{"compound": "ordered In₀.₅Ga₀.₅P", "space_group": "No. 115", "system": "Sn_Ga (site 3 of 3), 1-in-8 replacement", "method": "PBEsol", "substitution energy [eV]": 1.42}
{"compound": "SnTi₂ZrS₈", "space_group": "No. 10", "system": "Sb_Sn, 1-in-4 replacement", "method": "TM", "remark": "doubtful: it includes the strain energy of another functional's geometry", "substitution energy [eV]": 0.68}
{"compound": "Sn₂Co", "space_group": "No. 140", "system": "Cr_Co, 1-in-8 replacement", "method": "AM05", "remark": "doubtful: it includes the strain energy of another functional's geometry", "substitution energy [eV]": 1.04}
{"compound": "Pt4CuAl3", "space_group": "C2/m", "system": "Sn substituting for Al (next to 4 Al and 8 Pt), 1 in 12", "method": "BEEF-vdW", "substitution energy [eV]": 2.40}
{"compound": "Ba2PtPdGa6", "space_group": "R-3m", "system": "Hg substituting for Ga, 1 in 18", "method": "HSE06", "substitution energy [eV]": 0.37}
{"compound": "InCuNiHf", "space_group": "No. 216", "system": "Ti_Hf, 1-in-8 replacement", "method": "SCAN", "remark": "doubtful: it includes the strain energy of another functional's geometry", "substitution energy [eV]": 0.27}
{"compound": "Fe₃O₄", "space_group": "No. 38", "system": "Be_Fe (site 1 of 2), 1-in-18 replacement", "method": "r2SCAN", "substitution energy [eV]": -1.96}
{"compound": "NbTi₃N₄", "space_group": "No. 221", "system": "Zr_Ti, 1-in-12 replacement", "method": "MACE-MPA-0 (machine-learned potential)", "substitution energy [eV]": 0.35}
{"compound": "Pt₂SrBa₃O₉", "space_group": "No. 164", "system": "Cs_Ba (9-fold site), 1-in-6 replacement", "method": "PET-OMAD-S (machine-learned potential)", "substitution energy [eV]": 3.84}
{"compound": "β-W-type InNb₃", "system": "Ga_Nb, 1-in-24 replacement", "method": "PET-OMAD-S (machine-learned potential)", "substitution energy [eV]": -0.26}
{"compound": "orthorhombic ZnSiN2", "space_group": "Pna21", "system": "As substituting for N (site 2 of 2), 1 in 16", "method": "HSE06", "remark": "doubtful: it includes the strain energy of another functional's geometry", "substitution energy [eV]": 3.98}
{"compound": "HfTa2MoC3", "space_group": "R3m", "system": "Nb substituting for Ta (site 1 of 2), 1 in 8", "method": "r2SCAN+SOC", "remark": "doubtful: it includes the strain energy of another functional's geometry", "substitution energy [eV]": 0.19}